Simulation summary

According to LAK on r2SCAN geometries, a Ga atom (neighbours O at 1.82, 1.82, 1.89 and 1.89 Å; nearest metal Zn at 2.90 Å; 4.36 Å from the defect) at interstitial H (charge 0; as H on metal; nearest metals Zn at 1.8 Å, In at 2.2 Å, In at 3.0 Å, Zn at 3.1 Å and Zn at 3.3 Å) in low-density amorphous structure of InGaZnO4 at 5.53 grams per cubic centimetre (remark: a learned potential made the glass; the structure isn't a minimum in HSE06; this form is never the stable one in HSE06) has a s-channel spin population in the atom's projector augmented-wave sphere of 0.001 electrons, a p-electron spin moment of the atom within its PAW sphere of 0.002 electrons and an on-site d spin population (PAW sphere) of 0.001 electrons.